[RPBE on r²SCAN geometries] WSi2 in I4/mmm, no. 139, diffusion of interstitial Mo (remark: not checked against measurements; may not be converged with the cell's size): highest saddle-point energy along the Mo diffusion path relative to bulk Mo = 9.02 eV